First-principles data

P substitution for Al at the (112)[1-10] symmetric tilt GB in CuAl$_2$ (θ phase), Al-site substitution at the site of greatest compression, GB area per solute 0.83 nm²; r2SCAN (remark: not checked against measurements); energy change on moving the solute from a substitutional site in bulk CuAl$_2$ to the segregation site 0.51 eV